Simulation summary

crystal; space group; case; method; result
Cd2Si2As3P; C2; -; PET-OMAD-S (machine-learned potential); B_0 69 GPa
ScAu8Ag2 intermetallic; C2/m; (100) surface plane, 21.4 Å thick film; r2SCAN meta-GGA; "mean nearest-neighbour (NN) spacing 2.854 angstrom; z_max − z_min of the slab's atomic positions 20.54 angstrom; shortest interatomic distance 2.772 angstrom"
potassium tantalum niobium oxide K3TaNb2O9; Pm; sulfur replacing oxygen (site 3 of 9), 1/18 substitution; RS-DDH; "computed largest eigenvalue gap in the neighborhood of the Fermi level 2.760 eV; computed energy separation between the highest filled and lowest empty states 2.760 eV"
Cs3TaS2Se2; Fmm2; -; DFT-LDA; V/N 35.1 Å³ per atom
La4CSe3; P2/c; neutral vacancy on the selenium sublattice (site 3 of 3), 32-atom supercell, referenced to the pure elements; r2SCAN meta-GGA; defect formation enthalpy ΔH_f 4.99 eV
CaZrIr2; P4/mmm; -; r2SCAN meta-GGA; "near-Fermi-level density of states (DOS, window half-width ≈ 0.2 eV) 0.301 states/eV per atom; mean Fermi velocity ⟨v_F⟩ 7.905 10⁵ m/s"
gallium manganese tungsten oxide Ga2MnWO8; Cmmm; neutral oxygen self-interstitial, 24 atoms/cell; r2SCAN meta-GGA; "total magnetization of the cell 6 μB; maximum atom-resolved spin moment 2.594 μB"
yttrium carbide Y3C2; P-3m1; (11-20) surface plane, 5.4 Å thick film; r2SCAN meta-GGA; "mean nearest-neighbour (NN) spacing 2.311 angstrom; z_max − z_min of the slab's atomic positions 3.544 angstrom; shortest interatomic distance 2.237 angstrom"
tin platinum oxide SnPtO4; C2/m; -; optB86b-vdW; harmonic mean of the directional hole effective masses 2.398 m₀
DyAl3B4O12; R32; -; r2SCAN+SOC; "maximum atom-resolved spin moment 4.792 μB; largest single-atom μ_orb (magnitude) 0.764 μB"
TaAsO5; P4/n; -; GGA-PBEsol; formation enthalpy -2.06 eV/atom
SnTeS4; C2/m; nanosheet, layer count 1; r2SCAN+D3(BJ)-ATM+SOC; ionization energy 6.05 eV